Relaxed structures from a DFT study of interstitial O at the C core of the 90° Shockley partial in SiC (F-43m)

They can include metastable forms and reference structures, such as a clean host or a free molecule. Learned potentials proposed many of the starting structures, and made any amorphous part.

The defect in the dipole's cell (C288OSi288, charge -2), relaxed in r2SCAN:
577
Lattice="15.0888 -15.1411 0.0158 16.9147 15.1411 -0.0209 0 0 12.3218" pbc="T T T"
C 12.052 -10.415 0.01
Si 13.834 -9.777 0.009
C 8.441 -7.88 0.017
C 13.819 -7.885 0.007
Si 15.603 -7.253 0.006
C 15.637 -5.368 0.007
C 20.921 -5.388 0.005
Si 22.693 -4.784 0.022
Si 6.603 -4.695 0.01
Si 12.09 -4.715 0.003
Si 17.421 -4.734 0.005
C 22.731 -2.919 0.029
C 6.527 -2.803 0.005
C 12.193 -2.827 0.001
C 17.522 -2.849 0.006
Si 2.877 -2.196 0.008
Si 14.03 -2.201 0.004
Si 19.314 -2.225 0
Si 24.473 -2.211 0.036
C 2.619 -0.308 0.029
C 14.292 -0.317 0.005
Si 0.814 0.321 0
Si 16.089 0.321 -0.004
Si 6.054 0.361 0.015
C 16.28 2.211 0.001
C 21.669 2.167 0
C 27.263 2.159 0.008
Si 18.079 2.842 0.002
Si 29.041 2.831 -0.006
Si 12.83 2.893 0
C 18.157 4.736 0.002
C 23.544 4.692 0.032
C 12.87 4.761 0.002
Si 25.349 5.337 0.007
Si 14.634 5.373 0
Si 19.95 5.358 0.007
C 9.34 7.243 -0.008
C 14.639 7.254 -0.001
C 19.969 7.257 0.002
Si 11.104 7.853 0.011
Si 16.403 7.886 -0.004
Si 21.758 7.889 0.006
C 11.082 9.716 0.031
C 16.366 9.774 -0.012
C 21.733 9.792 -0.007
Si 12.826 10.357 -0.006
Si 18.13 10.408 -0.012
Si 10.918 0.492 0.139
Si 23.521 2.772 0.077
C 25.162 -0.434 0.745
Si 8.82 0.501 1.165
C 9.409 -2.735 1.45
C 26.651 -0.482 1.37
C 13.054 -12.936 1.545
Si 14.815 -12.294 1.549
C 14.737 -10.406 1.548
C 20.031 -10.367 1.53
Si 16.504 -9.769 1.547
C 11.127 -7.887 1.547
C 16.488 -7.886 1.546
C 21.775 -7.882 1.536
Si 12.926 -7.252 1.549
Si 23.546 -7.291 1.546
Si 18.257 -7.248 1.543
C 12.962 -5.355 1.548
C 18.285 -5.37 1.544
C 7.55 -5.297 1.547
Si 20.059 -4.752 1.544
Si 9.369 -4.661 1.51
Si 14.766 -4.729 1.547
C 20.138 -2.87 1.544
Si 26.954 -2.334 1.543
Si 11.339 -2.154 1.526
Si 16.683 -2.205 1.547
C 22.164 -0.381 1.506
C 16.915 -0.318 1.541
Si 18.722 0.314 1.525
Si 30.186 0.312 1.508
C 3.261 2.229 1.532
C 13.651 2.217 1.542
C 18.953 2.205 1.541
C 8.451 2.317 1.465
Si 15.43 2.846 1.543
Si 20.781 2.817 1.55
Si 4.984 2.905 1.516
Si 10.205 2.943 1.524
C 15.5 4.736 1.541
C 26.242 4.67 1.541
C 10.222 4.794 1.536
Si 6.698 5.403 1.506
Si 11.994 5.377 1.54
Si 17.278 5.366 1.542
C 11.991 7.241 1.546
C 17.294 7.26 1.538
Si 13.751 7.87 1.539
Si 19.074 7.892 1.54
C 13.717 9.747 1.535
C 19.043 9.79 1.532
Si 15.465 10.392 1.528
Si 20.824 10.43 1.533
C 15.375 12.279 1.515
Si 17.113 12.929 1.518
C 16.897 14.821 1.515
Si 11.129 -9.8 1.551
Si 7.544 -7.229 1.559
C 23.54 -5.446 1.554
Si 25.281 -4.808 1.594
C 25.236 -2.961 1.638
C 3.827 -2.812 1.553
C 14.871 -2.841 1.551
Si 21.914 -2.279 1.551
Si 5.614 -2.145 1.567
C 5.339 -0.256 1.612
C 11.759 -0.3 1.591
Si 3.484 0.343 1.562
Si 13.505 0.324 1.563
Si 26.263 2.735 1.558
C 20.844 4.72 1.551
Si 22.65 5.339 1.572
C 22.666 7.258 1.55
C 24.367 2.131 1.666
Si 23.908 0.251 1.908
C 9.096 -0.279 2.894
Si 8.604 -2.107 3.022
C 29.308 -0.337 3.012
Si 21.331 0.27 3.037
Si 27.448 0.267 2.961
Si 7.581 2.946 3.014
C 7.581 4.801 3.041
Si 14.469 12.913 3.045
C 15.716 -12.927 3.088
Si 17.465 -12.285 3.091
C 12.051 -10.42 3.088
C 17.395 -10.402 3.086
Si 13.833 -9.779 3.087
Si 19.149 -9.758 3.08
C 8.441 -7.881 3.097
C 13.821 -7.888 3.086
C 19.129 -7.888 3.082
Si 15.604 -7.253 3.085
Si 20.892 -7.271 3.078
Si 10.236 -7.228 3.085
C 15.64 -5.368 3.086
C 20.899 -5.416 3.084
C 10.256 -5.305 3.072
Si 22.664 -4.843 3.086
Si 12.079 -4.705 3.087
Si 17.425 -4.732 3.084
Si 6.655 -4.637 3.094
C 22.669 -3.018 3.086
C 27.854 -2.913 3.082
C 12.162 -2.809 3.098
C 17.528 -2.849 3.085
C 6.646 -2.67 3.092
Si 2.871 -2.198 3.086
Si 14.022 -2.193 3.095
Si 19.314 -2.221 3.082
C 2.628 -0.307 3.086
C 14.294 -0.313 3.118
C 19.538 -0.333 3.069
Si 0.828 0.323 3.069
Si 10.873 0.346 3.092
Si 16.094 0.32 3.098
C 11.018 2.237 3.06
C 16.285 2.212 3.084
C 21.653 2.163 3.108
C 27.249 2.167 3.065
C 5.823 2.351 3.067
Si 12.796 2.849 3.076
Si 18.082 2.844 3.082
Si 29.034 2.824 3.059
C 12.851 4.732 3.079
C 18.161 4.739 3.082
C 23.544 4.694 3.133
Si 25.349 5.334 3.087
Si 9.345 5.398 3.071
Si 14.624 5.359 3.08
Si 19.955 5.364 3.088
C 14.633 7.242 3.077
C 9.339 7.251 3.077
C 19.977 7.27 3.081
Si 11.107 7.849 3.086
Si 16.4 7.88 3.077
Si 21.771 7.907 3.085
C 11.088 9.704 3.099
C 16.364 9.77 3.069
C 21.763 9.831 3.075
Si 12.828 10.353 3.078
Si 18.127 10.406 3.07
C 18.029 12.296 3.06
Si 24.354 -2.348 3.215
Si 6.018 0.5 3.215
Si 23.521 2.775 3.191
C 23.835 -0.515 3.725
Si 8.111 0.508 4.25
C 22.303 -0.498 4.424
C 26.765 -0.383 4.522
C 8.439 2.32 4.549
C 13.041 -12.939 4.621
Si 14.809 -12.299 4.627
C 14.734 -10.41 4.628
C 20.029 -10.363 4.63
Si 11.148 -9.778 4.629
Si 16.503 -9.771 4.627
C 11.138 -7.875 4.624
C 16.486 -7.888 4.626
C 21.776 -7.88 4.619
Si 18.255 -7.251 4.623
Si 23.546 -7.284 4.632
Si 7.544 -7.23 4.638
Si 12.932 -7.247 4.625
C 12.968 -5.355 4.623
C 18.283 -5.375 4.625
C 23.543 -5.429 4.637
C 7.55 -5.301 4.633
Si 20.055 -4.762 4.622
Si 9.365 -4.665 4.622
Si 14.771 -4.729 4.627
C 20.132 -2.889 4.624
C 3.809 -2.83 4.622
C 14.883 -2.845 4.628
C 9.402 -2.737 4.62
Si 21.901 -2.327 4.608
Si 26.966 -2.279 4.604
Si 16.693 -2.203 4.625
Si 5.579 -2.146 4.628
C 16.938 -0.319 4.63
Si 3.421 0.335 4.646
Si 18.736 0.317 4.616
Si 30.167 0.309 4.569
C 3.254 2.229 4.622
C 13.639 2.22 4.622
C 18.949 2.208 4.626
Si 15.426 2.844 4.622
Si 20.769 2.825 4.629
Si 26.341 2.811 4.634
Si 4.98 2.91 4.619
Si 10.199 2.898 4.598
C 15.497 4.735 4.621
C 20.84 4.726 4.632
C 26.279 4.713 4.621
C 10.217 4.765 4.607
Si 6.699 5.401 4.592
Si 11.989 5.365 4.619
Si 17.278 5.365 4.622
C 11.99 7.23 4.622
C 17.292 7.258 4.618
C 22.664 7.263 4.633
Si 13.751 7.861 4.617
Si 19.071 7.887 4.62
C 13.72 9.736 4.613
C 19.039 9.783 4.611
Si 15.465 10.393 4.607
Si 20.818 10.422 4.613
C 15.375 12.284 4.592
Si 17.114 12.93 4.597
C 16.899 14.824 4.584
Si 25.303 -4.834 4.654
C 25.283 -2.984 4.689
Si 11.297 -2.156 4.654
C 5.165 -0.282 4.682
C 11.576 -0.271 4.697
Si 13.439 0.336 4.651
C 24.561 2.141 4.735
Si 22.644 5.345 4.652
Si 25.016 0.254 4.892
C 7.826 -0.284 5.96
C 27.853 -2.924 6.143
Si 8.325 -2.139 6.094
C 19.635 -0.336 6.116
C 29.368 -0.342 6.121
Si 21.496 0.267 6.065
Si 27.574 0.259 6.067
C 21.687 2.163 6.144
C 5.874 2.257 6.144
Si 7.59 2.933 6.102
C 7.579 4.789 6.127
Si 9.346 5.385 6.146
Si 12.831 10.347 6.148
C 18.033 12.299 6.143
Si 14.476 12.904 6.131
C 15.709 -12.927 6.17
Si 17.458 -12.283 6.172
C 12.053 -10.417 6.17
C 17.394 -10.397 6.168
Si 13.835 -9.776 6.17
Si 19.147 -9.74 6.162
C 8.442 -7.883 6.178
C 13.82 -7.885 6.168
C 19.135 -7.869 6.163
Si 15.605 -7.251 6.167
Si 20.903 -7.252 6.16
Si 10.239 -7.241 6.164
C 15.642 -5.366 6.168
C 20.924 -5.379 6.165
C 10.27 -5.331 6.151
Si 22.696 -4.787 6.176
Si 6.603 -4.696 6.171
Si 12.09 -4.715 6.164
Si 17.427 -4.73 6.166
C 22.753 -2.9 6.177
C 6.527 -2.803 6.167
C 12.194 -2.827 6.163
C 17.536 -2.844 6.166
Si 2.877 -2.196 6.171
Si 14.032 -2.2 6.166
Si 19.331 -2.218 6.157
C 2.617 -0.308 6.194
C 14.297 -0.316 6.169
Si 0.813 0.322 6.166
Si 16.096 0.323 6.16
Si 6.054 0.361 6.177
C 16.283 2.212 6.164
C 27.27 2.154 6.162
C 11.073 2.341 6.154
Si 18.082 2.842 6.164
Si 23.537 2.756 6.214
Si 29.045 2.83 6.152
Si 12.829 2.893 6.161
C 18.157 4.736 6.165
C 23.551 4.679 6.192
C 12.869 4.761 6.162
Si 25.351 5.332 6.166
Si 14.633 5.373 6.162
Si 19.95 5.357 6.169
C 9.339 7.24 6.154
C 14.638 7.254 6.161
C 19.968 7.257 6.164
Si 11.109 7.838 6.163
Si 16.403 7.886 6.158
Si 21.757 7.89 6.169
C 11.089 9.696 6.175
C 16.365 9.775 6.151
C 21.733 9.792 6.156
Si 18.13 10.409 6.151
Si 24.531 -2.351 6.271
Si 10.917 0.492 6.3
C 25.083 -0.532 6.644
Si 8.819 0.501 7.327
C 26.592 -0.506 7.448
C 9.409 -2.736 7.61
C 8.45 2.316 7.626
C 13.05 -12.937 7.707
Si 14.813 -12.295 7.71
C 14.737 -10.407 7.709
C 20.03 -10.366 7.691
Si 11.13 -9.805 7.711
Si 16.504 -9.768 7.708
C 11.127 -7.89 7.707
C 16.489 -7.885 7.707
C 21.774 -7.881 7.697
Si 12.927 -7.253 7.71
Si 23.543 -7.293 7.708
Si 7.544 -7.232 7.719
Si 18.259 -7.246 7.705
C 12.963 -5.356 7.709
C 18.29 -5.367 7.706
C 23.539 -5.443 7.715
C 7.55 -5.299 7.708
Si 25.303 -4.872 7.748
Si 9.368 -4.662 7.671
Si 14.769 -4.729 7.707
Si 20.064 -4.747 7.706
C 20.153 -2.863 7.704
C 3.826 -2.812 7.715
C 14.877 -2.84 7.71
Si 21.926 -2.264 7.711
Si 26.973 -2.342 7.686
Si 11.339 -2.154 7.687
Si 16.692 -2.204 7.705
Si 5.613 -2.145 7.729
C 22.187 -0.366 7.676
C 16.942 -0.318 7.696
Si 3.484 0.344 7.724
Si 13.506 0.326 7.723
Si 18.765 0.311 7.676
Si 30.166 0.31 7.674
C 3.261 2.229 7.694
C 13.651 2.219 7.703
C 18.966 2.201 7.699
Si 26.276 2.724 7.708
Si 15.43 2.847 7.704
Si 20.794 2.808 7.704
Si 4.984 2.905 7.677
Si 10.204 2.943 7.685
C 15.499 4.737 7.703
C 20.85 4.713 7.708
C 26.243 4.66 7.699
C 10.221 4.793 7.697
Si 22.655 5.328 7.731
Si 6.697 5.403 7.667
Si 11.994 5.374 7.701
Si 17.278 5.366 7.703
C 11.991 7.237 7.707
C 17.293 7.26 7.7
C 22.668 7.251 7.71
Si 13.75 7.869 7.701
Si 19.073 7.891 7.701
C 13.715 9.748 7.698
C 19.042 9.789 7.694
Si 15.464 10.393 7.69
Si 20.823 10.43 7.694
C 15.372 12.281 7.677
Si 17.11 12.93 7.681
C 16.884 14.821 7.68
C 25.285 -3.042 7.799
C 5.338 -0.256 7.773
C 11.76 -0.3 7.752
Si 23.955 0.215 7.819
C 24.386 2.073 7.814
C 9.096 -0.279 9.054
Si 27.367 0.259 9.14
C 15.715 -12.926 9.249
C 12.047 -10.425 9.249
C 17.395 -10.401 9.247
Si 13.831 -9.781 9.248
Si 19.15 -9.756 9.242
C 13.82 -7.89 9.247
C 19.131 -7.884 9.244
Si 15.603 -7.255 9.246
Si 20.896 -7.266 9.24
Si 10.237 -7.23 9.245
C 15.64 -5.368 9.246
C 20.905 -5.406 9.247
C 10.256 -5.306 9.232
Si 12.079 -4.706 9.247
Si 17.425 -4.732 9.245
C 27.849 -2.898 9.246
C 17.531 -2.849 9.243
Si 2.869 -2.198 9.247
Si 19.321 -2.226 9.247
Si 8.604 -2.108 9.182
O 24.324 -0.717 9.232
C 2.625 -0.306 9.246
C 19.563 -0.336 9.236
C 29.262 -0.337 9.175
Si 0.824 0.323 9.229
Si 21.353 0.289 9.228
C 11.018 2.237 9.221
C 16.289 2.211 9.242
C 27.236 2.161 9.227
C 5.823 2.352 9.228
Si 18.087 2.841 9.24
Si 29.029 2.817 9.221
Si 7.581 2.946 9.174
Si 12.796 2.85 9.237
C 12.85 4.734 9.242
C 18.163 4.736 9.241
C 7.58 4.801 9.201
Si 25.352 5.329 9.246
Si 9.345 5.397 9.232
Si 14.623 5.36 9.242
Si 19.958 5.359 9.247
C 14.631 7.244 9.24
C 9.338 7.251 9.239
C 19.978 7.266 9.24
Si 16.399 7.881 9.238
Si 21.772 7.904 9.244
C 16.361 9.771 9.231
C 21.764 9.829 9.234
Si 12.825 10.357 9.242
Si 18.126 10.406 9.231
C 18.027 12.296 9.221
Si 14.464 12.916 9.208
Si 17.465 -12.284 9.253
C 8.442 -7.885 9.256
Si 22.67 -4.826 9.254
Si 6.655 -4.638 9.254
C 22.691 -2.975 9.255
C 12.163 -2.809 9.258
C 6.646 -2.67 9.252
Si 24.419 -2.438 9.329
Si 14.024 -2.193 9.253
C 14.3 -0.313 9.274
Si 10.873 0.346 9.252
Si 16.103 0.32 9.251
C 21.665 2.167 9.272
C 23.553 4.672 9.287
Si 11.11 7.839 9.253
C 11.093 9.689 9.268
Si 6.019 0.501 9.375
Si 23.532 2.746 9.352
Si 8.112 0.508 10.41
C 22.145 -0.485 10.734
C 26.695 -0.375 10.743
Si 30.153 0.309 10.727
C 8.44 2.32 10.709
C 16.891 14.824 10.741
C 13.036 -12.94 10.782
Si 14.806 -12.3 10.788
C 14.732 -10.412 10.789
C 20.03 -10.363 10.79
Si 11.149 -9.775 10.791
Si 16.501 -9.773 10.788
C 11.139 -7.873 10.785
C 16.483 -7.891 10.787
C 21.777 -7.879 10.78
Si 18.251 -7.255 10.785
Si 23.546 -7.279 10.794
Si 7.544 -7.231 10.798
Si 12.932 -7.247 10.785
C 12.968 -5.355 10.783
C 18.276 -5.383 10.787
C 23.545 -5.424 10.8
C 7.55 -5.302 10.793
Si 20.046 -4.771 10.789
Si 25.307 -4.833 10.826
Si 9.365 -4.666 10.783
Si 14.77 -4.729 10.787
C 25.298 -2.984 10.839
C 20.112 -2.911 10.788
C 3.809 -2.831 10.782
C 14.881 -2.845 10.786
C 9.402 -2.737 10.78
Si 21.875 -2.332 10.804
Si 26.961 -2.269 10.784
Si 11.298 -2.156 10.814
Si 16.691 -2.205 10.783
Si 5.579 -2.146 10.788
C 23.614 -0.641 10.76
C 5.165 -0.282 10.841
C 16.934 -0.321 10.786
Si 3.422 0.335 10.805
Si 13.441 0.336 10.808
Si 18.729 0.315 10.778
C 3.255 2.229 10.782
C 13.64 2.22 10.782
C 18.949 2.206 10.785
Si 15.427 2.843 10.78
Si 20.77 2.825 10.796
Si 26.34 2.825 10.798
Si 4.98 2.911 10.78
Si 10.199 2.898 10.759
C 15.498 4.734 10.781
C 20.841 4.725 10.792
C 26.283 4.722 10.784
C 10.217 4.766 10.768
Si 22.646 5.339 10.808
Si 6.699 5.402 10.753
Si 11.988 5.367 10.784
Si 17.279 5.364 10.781
C 11.989 7.234 10.792
C 17.292 7.257 10.778
C 22.666 7.258 10.789
Si 13.749 7.865 10.781
Si 19.072 7.886 10.779
C 13.716 9.742 10.777
C 19.039 9.781 10.771
Si 15.463 10.394 10.769
Si 20.818 10.421 10.772
C 15.37 12.285 10.755
Si 17.111 12.931 10.758
C 11.577 -0.271 10.855
C 24.563 2.169 10.909
Si 25.005 0.343 11.349
C 7.827 -0.283 12.121
C 15.709 -12.927 12.33
Si 17.458 -12.284 12.332
C 17.393 -10.399 12.329
Si 19.146 -9.742 12.323
C 19.133 -7.872 12.324
Si 20.902 -7.254 12.322
Si 10.239 -7.239 12.325
C 10.27 -5.329 12.312
C 27.846 -2.914 12.317
Si 8.325 -2.138 12.255
C 19.57 -0.338 12.305
C 29.374 -0.341 12.284
Si 21.389 0.275 12.29
Si 27.583 0.259 12.259
C 5.875 2.257 12.305
C 11.074 2.341 12.314
Si 7.591 2.933 12.262
C 7.58 4.79 12.287
Si 9.347 5.387 12.306
C 18.033 12.299 12.302
Si 14.472 12.905 12.297
